First-principles data

r2SCAN ΔSCF on r2SCAN+rVV10 geometries predicts that a C atom (bonded to 3 H and Al; one of 2 alike) of intact adsorbed AlMe2Cl on bare GaN(10-10) (coverage 1.01 per nm²) (remark: its lab check passed, but had no case like this; at best metastable, as a reacted form is lower) has a C 1s core-level binding energy (CLBE, from the surface's pre-adsorption vacuum level, aligned to one measured peak) of 287.82 eV. rev-vdW-DF2 predicts that CH3OH adsorbed on Rh(111) precovered with 2.5 Me-amd per nm² (1.57 nm² cell, Me-amd: N,N'-dimethylacetamidinate) (remark: this method missed its lab check on clean surfaces) has an adsorption energy, with more negative values meaning stronger binding of -0.74 eV. HISS + one-dimensional multiphonon theory with HSE06 coupling predicts that an aluminum-site vacancy (VAl) in θ-Al<sub>2</sub>O<sub>3</sub> (space group C2/m) (on the Al site with 4 O neighbours at a mean 1.77 Å, net spin 3 μB at charge +2 and 2 μB at charge +1) (remark: the same atoms are lower as another defect; the spin is unsure; the repulsion is overstated; such values missed their lab check badly, and real capture can be far faster) has a hole capture cross-section σ<sub>p</sub> at 300 K via direct multiphonon emission, defect charge q = +1 before capture of 5.1e-23 cm². r2SCAN+rVV10 gives an unsupported 4-cation-layer slab model of the (11-20) surface of α-Ga<sub>2</sub>O<sub>3</sub> (corundum, R-3c) (indexed on a 5.0 × 5.0 × 13.4 Å cell, bare) (remark: not checked against measurements; the k-mesh can miss a band edge) an IP (average of both sides) of 7.45 eV, a mean of the top- and bottom-surface EAs of 4.99 eV and a calculated energy band gap (counting any surface states) of 2.45 eV. r2SCAN with a full core hole gives an O atom (of a hydroxyl; neighbours In at 2.17 Å (which has 6 O), In at 2.20 Å (6 O), In at 2.44 Å (6 O); H at 1.020 Å; 1.02 Å from the defect) at interstitial H (charge +1; as a hydroxyl; nearest metals In at 2.5 Å, In at 2.6 Å, In at 2.8 Å, Ga at 2.8 Å and In at 3.1 Å) in amorphous oxide of In and Ga in the atomic ratio 2:1 (1 eV broadening, energy scale calibrated to ZnO's measured peak) (remark: not checked against measurements; a learned potential made the glass) an O K-edge σ<sub>abs</sub> at peak 1 of 2 of 0.97 Mb and a σ<sub>peak</sub> (O K-edge, 2nd of 2 peaks) of 1.59 Mb. ωB97M-V/SMD//B3LYP-D4 with no outer waters and a literature proton hydration energy predicts that the ionization equilibrium [Sr(C<sub>2</sub>H<sub>3</sub>O<sub>2</sub>)(H<sub>2</sub>O)<sub>8</sub>]⁺ ⇌ H⁺ + [Sr(C<sub>2</sub>H<sub>3</sub>O<sub>2</sub>)(OH)(H<sub>2</sub>O)<sub>6</sub>] + H<sub>2</sub>O in aqueous media (ligand, in any protonation state: acetate) (remark: this method missed its lab check; the method's mean absolute error on like measurements is 4.1 log units) has an acid ionization constant (pK_a) at 25 °C of 15.1 and a Δ<sub>r</sub>G° at 25 °C of 86.2 kJ/mol. HISS gives V_O defect in the interface region of SiO<sub>2</sub> on Ge(001) (0.4 Å into the Ge from interface 2, at a site bonded to 2 Ge) (remark: one site in one model; the same calculation in HSE06 missed its lab check) an effective correlation energy U for defect charge q = -1 of -1.40 eV. harmonic transition-state theory on r2SCAN+rVV10//rev-vdW-DF2 predicts that CH<sub>2</sub>NH<sub>2</sub>* → CHNH<sub>2</sub>* + H* on D0₂₃-ZrAl<sub>3</sub>(110), Al-terminated (remark: the same calculation in rev-vdW-DF2 missed its lab check on barriers) has a decadic logarithm of the forward rate coefficient in s⁻¹ at 200 °C of -1.6, a decadic logarithm of the forward rate coefficient in s⁻¹ at 300 °C of 0.9, a decadic logarithm of the forward rate coefficient in s⁻¹ at 400 °C of 2.7 and a log₁₀(k_−1/s⁻¹), reverse step, per site with θ = 1 for each reacting adsorbate, T = 300 °C of 7.9. ωB97X-D3(BJ) predicts that the product complex of the gas-phase protolysis Ir(EtCp)(CO)2 + CH3OH → Ir(CH3O)(CO)2 + EtCpH (singlet; EtCpH: 1-ethylcyclopentadiene) has a ΔS with respect to the free reactants at 298 K and 1 bar of -162.9 J/(mol K) and a q<sub>Hirshfeld</sub> (first reactant fragment) of 0.21 e. RPBE//rev-vdW-DF2 predicts that the reaction MoHCp(CO)3* → MoHCp(CO)2* + CO* on Mo(110) precovered with 1.7 (Cp) per nm² (1.75 nm² cell) (remark: an adsorbed state may be short-lived; it may split as it lands; an earlier saddle may be higher) has an energy barrier for the surface reaction from the adsorbed initial state of 0.11 eV. DD-r2SCAN gives N on O's site next to a vacancy of Zn in wurtzite ZnO (space group P63mc) (net spin 1 μB at charge 0 and 2 μB at charge -1, in a metastable form at charge 0) (remark: one charge is never the lowest (negative U); may be a broken-symmetry spin state; the carrier changes its orbital on the way; such barriers missed their lab check, and real ones can be far lower) a Marcus-theory energy barrier to hole capture, initial charge -1 of 0.04 eV. LAK ΔSCF on r2SCAN geometries predicts that an O atom (neighbours Ga at 1.84 Å (which has 5 O), In at 2.03 Å (5 O), In at 2.15 Å (6 O)) in amorphous mixed oxide of indium, gallium and zinc in the atomic proportions 3:2:1 (defect-free, quenched sample 4) (remark: not checked against measurements; a learned potential made the glass) has an O 1s core-level shift (CLS) from the mean O binding energy in the pristine film of -0.14 eV. G0W0@ωB97X-D3(BJ)//ωB97X-D3(BJ) gives gaseous Ru(OMe) (name: methoxoruthenium) (remark: not checked against measurements) a binding energy of occupied level 13, counted from the highest, with levels of like energy grouped of 14.7 eV, a binding energy of occupied level 14, counted from the highest, with levels of like energy grouped of 14.9 eV, a binding energy of occupied level 15, counted from the highest, with levels of like energy grouped of 21.1 eV and a binding energy of occupied level 16, counted from the highest, with levels of like energy grouped of 29.0 eV. rev-vdW-DF2 predicts that the reaction Pt(CH3)2(cod)* → Pt(CH2)(CH3)(cod)* + H* on Pt(111) (cod: 1,5-cyclooctadiene) (remark: this method puts whole depositions too far uphill; an adsorbate's ring lies on the surface, and has nearly left its metal) has a reaction energy for separately adsorbed reactants and products of -0.16 eV. RPBE//rev-vdW-DF2 predicts that *CH<sub>2</sub>C(O)O → *CHC(O)O + *H over Ir(100) has an energy barrier for the surface reaction from the adsorbed initial state of 0.39 eV. transition-state theory on r2SCAN+rVV10 predicts that the etch step (*Si)2(*SiF)SiF + Cl2(g) → (*Si)2SiClF + *SiClF (Cl2 breaking the Si-Si dimer bond) on silicon (100) surface in the 2×1 reconstruction with one fluorine atom at each end of every dimer (1.18 nm² cell) (remark: this method missed its lab check on barriers; a lower path may exist; for an etchant aimed at that atom, though a free one may go elsewhere) has a log10 of the reaction rate per free site in s⁻¹ from the gas phase at 1 Torr and 25 °C of -0.2, a log10 of the reaction rate per free site in s⁻¹ from the gas phase at 1 Torr and 250 °C of 1.0, a log10 of the reaction rate per free site in s⁻¹ from the gas phase at 1 Torr and 600 °C of 1.7, a log10 of the elementary-step rate constant in s⁻¹ from the adsorbed state at T = 25 °C of 6.0 and a log10 of the elementary-step rate constant in s⁻¹ from the adsorbed state at T = 250 °C of 8.4. r2SCAN+rVV10 gives one N2 molecule in a-HfAl<sub>2</sub>O<sub>5</sub> (at one cell's bottleneck, in a ring of 4 Al, 2 Hf and 6 O atoms, centred 1.58 Å from the nearest atom of the undisturbed glass, closest contact N to O 2.06 Å) (remark: a learned potential made the glass; bonds of the glass change; for the intact gas, which may also react with the glass; the gas is partly an ion, which semilocal DFT favours; one of the path's saddles is unconfirmed, so the barrier may be too low; a lower path may be missing) a length of the diffusive jump over the energy barrier of 2.4 Å, a maximum displacement of any glass atom between the initial and final states of the hop of 1.9 Å, a single-hop migration barrier from the shallower site (coarser settings) of 0.94 eV and an energy barrier for that single jump from its lower-energy side at coarser settings of 1.25 eV. RPBE ΔSCF on r2SCAN+rVV10 geometries gives an O atom (in a molecule with no bond to the surface; bonded to C and Al) of intact adsorbed AlMe2(OiPr) on (0001) surface of ruthenium with every fcc hollow occupied by one hydrogen atom (coverage 0.99 per nm²) (remark: its lab check passed, but had no case like this; at best metastable, as a reacted form is lower) an O 1s core-level binding energy relative to E<sub>F</sub> (calibrated against one experimental peak) of 530.37 eV. harmonic transition-state theory on r2SCAN+rVV10//rev-vdW-DF2 predicts that the reaction Ni(EtCp)2* → Ni(cyclo[C(CHCH3)CHCHCHCH])(EtCp)* + H* on Ni/Si-terminated NiSi(111) precovered with 5.2 Cl per nm² (1.54 nm² cell) (remark: the same calculation in rev-vdW-DF2 missed its lab check on clean surfaces' barriers; the layer rearranges into a higher form than its reference, and a lower one may exist; the search may have missed a lower arrangement of the layer; any barrier to entering the layer is left out; may be too fast, as any rise to the separated fragments isn't counted) has a log10 of the unblocked reaction probability per gas-surface encounter at 300 °C (no blocking by the layer) of -4.0. r²SCAN gives a free-standing 0.68 nm thick (111) film of ScAl (space group Pm-3m) (7 atomic layers, both faces Al-terminated, 300 K, current along [1-21]) (remark: not checked against measurements) a G<sub>ball</sub>/W of 3.17 G₀/nm, a conductance per unit cross-section in the ballistic limit of 0.361 ×10¹⁵ S/m², a ballistic conductance per unit area normalised by its bulk value of 0.943 and a fraction of bulk conductivity at the same constant scattering time of 0.619. ωB97M-V/SMD//B3LYP-D4 gives TS1 of Si-N scission by H<sub>3</sub>PO<sub>4</sub>(aq) (silicon nitride modeled as the cluster SiF<sub>3</sub>-NHSiH<sub>3</sub>) (4 further explicit waters, etchant at 1 mol/L, associative path; at this point: Si-O forms) a Wiberg bond index of the Si–N bond to the leaving group of 0.86, a central Si atomic charge (IAO) of 2.04 e, a charge of the departing N atom in the intrinsic atomic orbital basis of -1.20 e and a Wiberg bond index of the forming Si–O bond of 0.10. r2SCAN+rVV10 with HSE06 band edges predicts that a hydrogen interstitial (H<sub>i</sub>) in BiSbTe<sub>3</sub> (space group P2/m) (an ordered alloy, with the pure elements as reservoirs) (remark: an unsure finite-size correction; a lower state may be missing; not checked against measurements) has a formation energy with the Fermi level at midgap of 0.88 eV and a favored charge state for the Fermi level at the gap center of 1 e. RPBE//r2SCAN+rVV10 predicts that the reaction Ta-N-H* + Si2Cl6 → Ta-N-Si(SiCl3)Cl2* + HCl (next cycle's ligand exchange; following N-H* + TaCl5 → N-TaCl4* + HCl and then N-TaCl4* + NH3 → N-TaCl3(NH2)* + HCl and then N-TaCl3(NH2)* + NH3 → N-TaCl2(NH2)2* + HCl and then N-TaCl2(NH2)2* + NH3 → N-TaCl(NH2)3* + HCl and then N-TaCl(NH2)3* + NH3 → N-Ta(NH2)4* + HCl; the grafted Ta is bonded to one NH of the surface; SiCl3 = trichlorosilyl) on β-Si<sub>3</sub>N<sub>4</sub>(0001) with NH<sub>2</sub> at 6.0 × 10¹⁴ cm⁻² and NH at 6.0 × 10¹⁴ cm⁻² (1.50 nm² cell) (remark: r2SCAN+rVV10 missed its lab check on barriers; a higher saddle may lie on the way; other bonds change too) has an E(TS) − E(adsorbed products) of 0.78 eV and an overall E<sub>a</sub> (max. rise from any state to a later state, incl. desorption) of 0.83 eV. DFT-LDA predicts that polar orthorhombic (Pca21) HfO2 with Ca on 6.25% of the cation sites and W on 6.25% of the cation sites (stress-free, one quasi-random Hf28Ca2W2O64 cell) has an orientationally averaged static dielectric constant, clamped cell of 22.4, a static relative permittivity ε<sub>r</sub> along the long axis a at constant strain of 20.1, a static dielectric tensor component ε<sub>22</sub> at constant strain of 24.8 and an ε<sub>cc</sub>(0) at fixed strain, c being the polar axis of 22.2.